With r²SCAN, we obtain for an O atom (bonded to 2 In and 1 Ga; 2.86 Å from the defect) at interstitial H (charge -1; as H on metal; nearest metals In at 1.8 Å, Ga at 2.7 Å, Zn at 2.9 Å, Ga at 2.9 Å and In at 2.9 Å) in amorphous InGaZnO4 quenched at 3 K/ps (remark: such values missed their lab check; a learned potential made the glass; usually not the lowest form at this charge; includes a lasting rearrangement of the glass) a ¹⁷O quadrupole coupling constant (C_Q) of 5.12 MHz and an asymmetry parameter η of the electric field gradient tensor of 0.52.